Simulation summary

- the reaction ZrI4* + Si* → ZrI3* + SiI* on Si-terminated ZrSi2(021) (axes c < a < b): rev-vdW-DF2 TS Zr···I distance (bond cleavage) 2.96 Å, forming I-Si bond distance at the TS 3.79 Å, magnitude of the TS imaginary frequency with the slab atoms held fixed 10 cm-1, total net Bader charge of the adsorbed species in the TS geometry -0.28 e, zero-point energy correction to the forward activation energy -0.01 eV